Simulation summary

When a 6L MoS2 stack with AbA BcB AbA CaC AbA BcB stacking (stacking notation starts at the bottom, capitals mark anions) is calculated with r2SCAN+rVV10 (remark: not checked against measurements), the proportion of the conduction-band-edge state localised in layer 5 from the bottom is 0.00 % and the proportion of the conduction-band-edge state localised in layer 6 from the bottom is 0.00 %.